Calculated properties

At the r2SCAN+rVV10 level, an isolated slab with 8 metal-atom layers built from bulk ferroelectric Pca21 Hf0.5Zr0.5O2 in the (101) orientation (polar axis c, Hf and Zr in alternate planes, with 1 × (O replaced by N on the positive face and H⁺ added on the negative face) per 37 Å² cell) (remark: not checked against measurements; sensitive to the arrangement of H) shows a vacuum level at the polarization's positive face minus that at its negative face of 0.75 eV.